Simulation summary

We ran HSE06 on K₄SrU₃O₁₂ (Im3̄m, #229) and found that its calculated bandgap is 4.00 eV.

When Sb3AsS6 (Pmc21) is calculated with G0W0 with spin-orbit coupling, the calculated bandgap is 1.48 eV.

We ran HSE06 on ordered Mg₀.₅Cd₀.₅Se (Pna2₁, #33) and found that its calculated bandgap is 2.59 eV.

We ran HSE06 on ordered Ba₁.₅Sr₀.₅MgSi₂O₇ (Cm, #8) and found that its calculated bandgap is 6.29 eV.